Computed values

A (100)-oriented surface of CaGa$_2$SiN$_4$ (I-42m) (7.4 Å film) was studied in PBEsol, where its surface energy equals 2.34 J m⁻².
A neutral Rh vacancy (V$_\text{Rh}$) in CaRhCu$_4$ (F-43m) (24-atom cell) was studied in vdW-DF3-opt1, where its electronic density of states near the Fermi level (within about 0.4 eV) equals 0.414 states/eV per atom.
Within HSE06, Sc3Te2S2 (P-1) is found to have an electronic density of states near the Fermi level (within about 0.4 eV) of 0.256 states/eV per atom.
Hf$_2$TiS$_4$Se$_2$ (C2/m) was studied in rev-vdW-DF2, where its formation energy per atom equals -1.52 eV atom⁻¹.
A neutral Sn vacancy (V$_\text{Sn}$) in Ag$_2$CoSn$_3$Se$_8$ (R-3m) (28-atom cell, from the pure elements) was studied in r2SCAN (remark: doubtful: it includes the strain energy of another functional's geometry), where its formation energy E$_f$ equals 3.11 eV.
Within PBEsol, a neutral Ga vacancy (V$_\text{Ga}$) in Ru$_2$GaP (P4/mmm) (32-atom cell, from the pure elements) is found to have a formation energy E$_f$ of 1.58 eV.
A (100)-oriented surface of Cs$_2$PdHgCl$_6$ (I4/mmm) (11.1 Å film) was studied in HSE06, where its mean nearest-neighbour distance equals 2.569 Å, its slab thickness between the outermost nuclei equals 10.67 Å and its min. internuclear distance equals 2.288 Å.
ordered Sn$_{0.25}$Si$_{0.75}$ (P1) was studied in BEEF-vdW (remark: doubtful: it includes the strain energy of another functional's geometry), where its alloy formation energy referenced to the P43212 phases of silicon and tin equals 112.4 meV per atom.